Computed values

KAgCl2 (#164) | PBE (remark: doubtful: it includes the strain energy of another functional's geometry) | formation energy: -1.18 eV per atom
ScB5As6 (Amm2) | r2SCAN+rVV10 (remark: doubtful: it includes the strain energy of another functional's geometry) | formation energy: 0.42 eV per atom
CsRbPb2Br6 (#123) | LAK | formation energy: -1.62 eV per atom
Ge4S5Se3 (#8) | PBEsol | formation energy: -0.20 eV per atom